First-principles data

| Compound | Space group | Theory | Calculated widest band gap in the vicinity of the Fermi level [eV] | Calculated energy of the lowest unoccupied state relative to the highest occupied state [eV] |
|---|---|---|---|---|
| MgCdTe2 | Pmn21 | r2SCAN+D4 | 1.997 | 1.997 |